First-principles data

Task: estimate the DFT (PBE) result for BN2Sc (#8) ((001) in-plane biaxial strain of -2%).
Answer: electron effective mass m* 0.75 m0

Task: estimate the PBE+D3(BJ) result for CsSrBr3 (cesium strontium bromide) (#1) (1 GPa).
Answer: electron effective mass m* 0.36 m0

Q: What does DFT (r2SCAN) give for PbBi2TiO6 (lead bismuth titanium oxide) (#146) ((0001) in-plane biaxial strain of +2%)?
A: The electron effective mass m* is 0.81 m0.

Task: estimate the DFT (LDA) result for alpha-aluminum trihydride ((0001) in-plane biaxial strain of -0.8%).
Answer: electron effective mass m* 0.31 m0